TiTa3Nb2N6 (#155) | HSE03 | cell volume per atom: 10.3 Å3/atom
CuPdAg4 (#47) | r²SCAN | cell volume per atom: 15.9 Å3/atom